- ordered In0.2Ga0.8Sb (space group Cm, No. 8), neutral gallium on the antimony site (Ga(Sb)) (site 3 of 5), pure-element reservoirs, 30-atom supercell: PET-OMAD-S (machine-learned potential) formation enthalpy 1.22 eV
- GaAl2PAs2 (space group P3m1, No. 156), neutral arsenic vacancy (V(As)) (next to 4 Al), 24-atom supercell, +1.5% in-plane biaxial strain, (0001)-oriented in the ordered crystal's frame, pure-element reservoirs: r²SCAN (remark: doubtful: it includes the strain energy of another functional's geometry) formation enthalpy 4.58 eV